Simulation summary

CuAu-ordered Ga2AsP by r2SCAN -> formation energy -0.5 eV per atom
rock-salt HfC (Fm-3m), (110) surface, ending in half a plane of HfC over HfC by r2SCAN -> outer atoms move out from slab middle (Hf) -0.19 Å, outer atoms move out from slab middle (C) -0.16 Å
tetragonal BaZrN2 (P4/nmm, No. 129), S substituting for N, 2c site (0.25, 0.25, 0.68) by r²SCAN with HSE06 band edges -> transition level below conduction band (+1/0) 0.00 eV
(100)-oriented tetragonal Co8Pd surface (I4/mmm, No. 139), Co-terminated, with 2 Co beneath by r2SCAN -> work function 4.4 eV
SnxHf1−xO2 (x = 0.738) (P4_2/mnm, No. 136), statistically disordered mixed crystal by HSE06 -> calculated band gap with spin-orbit coupling 3.61 eV, calculated gap bowing -0.21 eV
orthorhombic SiSe2 (Ibam), Br on Se's site by r²SCAN+rVV10 with HSE06 band edges -> zero phonon line (hole capture at charge 0) 1.47 eV, relaxation energy (hole capture at charge 0) 0.94 eV, mean phonon energy (hole capture at charge 0) 18 meV, lower bound on the Huang Rhys factor (hole capture at charge 0) 52.2, classical barrier to nonradiative capture (hole capture at charge 0) 0.07 eV
(001)-oriented orthorhombic Sc2GeS4 surface (Pnma, No. 62), S-terminated, with Ge beneath, from the bulk band edges by r2SCAN -> electron affinity 4.5 eV
monoclinic Bi2CuSbO6 (P2_1/c, No. 14), N substituting for O, Wyckoff 4e, x = 0.36, y = 0.05, z = 0.23 by r²SCAN with HSE06 band edges (remark: further charges may be stable) -> zero phonon line (electron capture at charge 0) 2.17 eV, relaxation energy (electron capture at charge 0) 0.55 eV, mean phonon energy (electron capture at charge 0) 41 meV, lower bound on the Huang Rhys factor (electron capture at charge 0) 13.3, classical barrier to nonradiative capture (electron capture at charge 0) 1.18 eV, emission peak if radiative (electron capture at charge 0) 1.62 eV
(11-20)-oriented rhombohedral Cu3NbSeS3 surface (R3m, No. 160), terminated by a half layer of Cu2S2, with CuNbSeS beneath, from the bulk band edges by HSE06 -> electron affinity 2.9 eV
(110)-oriented beta-Mn-type Mo3Co2N surface, terminated by 2 Co (out of Co2N), with 2 Co beneath and, on the other side, terminated by N (out of Co2N), with 2 Mo beneath by r2SCAN -> mean surface energy 2.70 J/m², mean tensile surface stress averaged over directions 1.9 N/m
trigonal PdS2O6F2 (P-3, No. 147) by r²SCAN+rVV10 -> exfoliation energy 12.1 meV/Å², exfoliation energy 24 meV/atom, layer ionisation energy 7.30 eV, layer electron affinity 5.36 eV
(011)-oriented orthorhombic CsCuS4 surface (P2_12_12_1, No. 19), Cs-terminated, with S beneath by r²SCAN+rVV10 -> filled surface states above valence top 0.18 eV, empty surface states below conduction bottom 0.12 eV, tensile surface stress averaged over directions 0.1 N/m
tetragonal CuIn3P2Te2 (P-4m2, No. 115), Te antisite on the P site, at the allowed chemical potentials that minimize its formation energy by r²SCAN+rVV10 with HSE06 band edges -> formation energy with Fermi level in mid gap 0.44 eV
hexagonal La3CuSiS7 (P6_3, No. 173), P substituting for Si by r²SCAN with HSE06 band edges -> transition level above valence band (+1/-1) 2.06 eV, transition level below conduction band (+1/-1) 0.61 eV
bulk 2H-MoS2, diffusion of interstitial Fe, q=0, unpaired electrons: 2 by r2SCAN (remark: By the program's test, r2SCAN's top is a crossing of two electronic states, and not a smooth saddle; In r2SCAN, at the highest saddle, 1.0 electrons are in levels that lie above the host's conduction edge or under 0.15 eV below it, so they may be the host's, and the defect may not hold this charge there) -> migration barrier (within the (0 0 1) plane) 0.63 eV, upper bound on the migration barrier (in all three dimensions) 3.61 eV
La4Si2O7Se3 (I41/amd), P on Si's site by r²SCAN with HSE06 band edges -> transition level above valence band (+1/-1) 2.54 eV, transition level below conduction band (+1/-1) 0.79 eV